Computed values

Calculations on S substituting for Rh at the Σ5 (310)[001] symmetric tilt grain boundary in CsCl-type RhAl (substituting on the most compressed Rh site, one solute atom per 0.84 nm²) with DFT-r2SCAN (remark: not checked against measurements; the solute relaxes over 1 Å off that site) yield a segregation energy from a substitutional site in bulk RhAl (negative if bound) of -1.13 eV.